First-principles data

HSE06 hybrid DFT run on monoclinic HfO2 (P21/c), Mg on Hf's site next to S on O's site, charge +1, spin 1/2, on the O site with 3 Hf at a mean 2.08 Å, about C1 symmetry, nucleus: O with 3 Hf at 2.06 to 2.16 Å, 2.57 Å from the atom with the most spin (remark: this charge is never the stable one) finished: atomic p spin population ρ_p (PAW sphere) = 0.073 electrons